Within r2SCAN+rVV10, H5 Rb7 Se1 (space group Cmcm, orthorhombic) is found to have a m_e* along a of 1.1 m_0, a m_e*[010] of 1.4 m_0 and a c-axis electron effective mass of 4.9 m_0.
Within r2SCAN+U+rVV10 shifted to the HSE06 gap, Rb2WBr5Cl (space group Fmm2) is found to have a RI at 589 nm (along a) of 2.48, a refractive index n_b at 589 nm of 2.04 and a refractive index at 589 nm for light polarized along c of 2.30.
As2 Mn1 O8 Zr1 (space group I-4m2, tetragonal) was studied in r2SCAN+U, where its antiferromagnetic transition temperature equals 7.8 K, its mean-field ordering temperature equals 14 K, its asymptotic Curie temperature equals -18 K, its magnon energy bandwidth equals 1.7 meV, its maximum magnon velocity equals 1.2 km s⁻¹ and its slowest magnon speed equals 0.17 km s⁻¹.
Cu4 Pd8 Sr1 (space group I4/mmm, tetragonal) was studied in DFT-r2SCAN, where its lightness in the CIE L*a*b* color space equals 79, its CIELAB a* equals 1, its CIELAB b* equals 4 and its CIELAB chroma equals 4.
Ag1 In1 O8 S2 (space group C2/m, monoclinic) was studied in DFT-r2SCAN, where its S 3p electron count per atom (filled states) equals 1.2, its centre of gravity of the occupied S 3p states with respect to the top of the valence band equals -7.28 eV, its O 2p electron count per atom (filled states) equals 4.9 and its centre of gravity of the occupied O 2p states with respect to the top of the valence band equals -4.08 eV.
Co1 In2 Pt2 Sc5 (space group P4/mbm, tetragonal) was studied in DFT-r2SCAN, where its NN Sc–Pt separation equals 2.67 angstrom, its NN Sc–Co separation equals 2.74 angstrom and its NN Pt–In separation equals 3.01 angstrom.
Within r2SCAN+rVV10, K3PbNp3S8 (space group R-3m) is found to have a μ_0M of 0.28 T and a spin polarization at E_F of 100 %.
Within r2SCAN+rVV10, Bi2 Pb4 S7 (space group R-3m, rhombohedral) is found to have an electron effective mass of 0.31 m_0.
Cu3 F10 Fr2 Ni1 (space group P-1, triclinic) was studied in r2SCAN+U, where its hole effective mass at 14° from the a axis equals 4.6 m_0 and its m_h* (10° from b) equals 22 m_0.
Al1 Cu1 Ti6 (space group P-6m2, hexagonal) was studied in DFT-r2SCAN, where its titanium 3d density of states at the Fermi energy per eV per titanium atom equals 0.84, its copper 3d density of states at the Fermi energy per eV per copper atom equals 0.18 and its aluminum 3p density of states at the Fermi energy per eV per aluminum atom equals 0.16.
B6 Mg1 O12 Ra2 (space group R-3, rhombohedral) was studied in DFT-r2SCAN, where its electric field gradient V_zz at Ra equals 16.6 ×10²¹ V/m², its η of the EFG at Ra equals 0.00, its electric field gradient V_zz at Mg equals -0.49 ×10²¹ V/m², its η of the EFG at Mg equals 0.00, its unsigned quadrupole coupling constant (QCC) of Mg equals 2.38 MHz and its highest zero-field quadrupole resonance frequency of the Mg nuclei equals 0.713 MHz.
Ag3 La4 Sn1 (space group I4/mmm, tetragonal) was studied in DFT-r2SCAN, where its unscreened free-electron (Drude) plasma energy equals 2.69 eV, its lowest bare plasma energy over all polarisations equals 2.64 eV, its lowest-energy plasmon equals 11.14 eV, its −ε′/ε″ (633 nm) equals 0.36, its absorptance averaged over the solar spectrum in the opaque limit equals 44 % and its VLT (10 nm film) equals 36 %.